Boltzmann equation in r²SCAN run on monoclinic CuSi₂P₃ (Cc, No. 9) finished: ratio of maximum to minimum directional lattice thermal conductivity at room temperature from the Boltzmann transport equation with the r2SCAN functional = 1.17, smallest eigenvalue of the κL tensor at room temperature (r2SCAN-BTE) = 22.62 W/(m·K), mean fractional phonon linewidth ⟨Γ/ω⟩ at room temperature from r²SCAN = 0.6 %, average κL at room temperature (BTE, r2SCAN) = 24.54 W/(m·K)
r²SCAN+rVV10 run on Na2PdH2 (I4/mmm) finished: magnetic moment = 0.0 μB per atom
r2SCAN meta-GGA run on tetragonal MgInGaTe₄ (I4̄, No. 82) finished: mean atomic volume = 34 Å³ per atom
DFT (PBEsol) run on tetragonal CaY₂O₂(1 0 5) surface (I4/mmm, No. 139) finished: surface energy = 0.7 J/m²
r2SCAN meta-GGA run on double perovskite La₂MnTiO₆ finished: magnetic moment = 0.0 μB per atom
r²SCAN, from the optical spectrum run on MgZr3N (Pm-3m) finished: ħω_p (Drude) = 3.72 eV
r2SCAN meta-GGA run on Zr4NbTe4 (I4/m) finished: enthalpy of formation = -0.9 eV atom⁻¹
HSE06 with independent particles run on tetragonal ordered Mg₀.₂₅Zn₀.₇₅Se (I4̄2m, No. 121), wavelength: 589 finished: α at 589 nm based on the HSE06 electronic structure = 0 per μm, ε∞ (HSE06-IPA) = 5.35